First-principles data

| crystal | system | method | remark | vibrational frequency of B in the fixed host (lowest of three modes) [cm⁻¹] | vibrational frequency of B in the fixed host (middle of three modes) [cm⁻¹] | vibrational frequency of B in the fixed host (highest of three modes) [cm⁻¹] |
|---|---|---|---|---|---|---|
| an extra B atom in amorphous Ta36Si14N50 | in one cell, at the highest saddle of the easiest endless path, with nearby atoms N 1.54, N 1.57, Si 2.08, Ta 2.34, Ta 2.34, Ta 2.79 Å away | DFT (r2SCAN) | a learned potential made the glass; no mode is imaginary here, as the unstable one also moves the host | 164 | 617 | 707 |